Q: What does PBE+D3(BJ) give for YCuF$_{2}$Cl$_{2}$ (space group P4mm)?
A: The electron effective mass is 0.43 m0.

Q: What does DFT (PBE) give for TlGaTeSe (space group Amm2)?
A: The electron effective mass is 0.43 m0.

Task: estimate the DFT (PBEsol) result for cadmium manganese sulfide (CdMnS$_{2}$) (space group Cm).
Answer: electron effective mass 0.09 m0

Q: What does r2SCAN meta-GGA give for Ta3VO10 (space group Pm) (at 20 GPa) (remark: doubtful)?
A: The electron effective mass is 1.97 m0.

Q: What does r2SCAN meta-GGA give for potassium gold yttrium chloride (K$_{2}$AuYCl$_{6}$) (space group Fm-3m) (lattice parameters set to K$_{2}$AuSbCl$_{6}$ values) (remark: doubtful)?
A: The electron effective mass is 0.50 m0.

Task: estimate the PBE+D3(BJ) result for hafnium zirconium sulfide (HfZrS$_{4}$) (space group P-3m1) (-4.5% strain applied along the [1-100] axis).
Answer: electron effective mass 0.44 m0

Q: What does DFT (PBEsol) give for YbYH$_{2}$O$_{4}$ (space group Pm)?
A: The electron effective mass is 0.44 m0.

Q: What does DFT (PBE) give for HgZn$_{3}$S$_{3}$Se (space group P3m1)?
A: The electron effective mass is 0.10 m0.